First-principles data

compound, space group, method, per-atom electron population of the occupied Np(6d) states, per-atom electron population of the occupied Np(5f) states, centre of gravity of the occupied Np 5f states with respect to the Fermi energy [eV], per-atom electron population of the occupied P(3p) states, centre of gravity of the occupied P 3p states with respect to the Fermi energy [eV]
CaNpP2, R-3m, r2SCAN, 2.5, 4.0, -0.66, 4.0, -1.70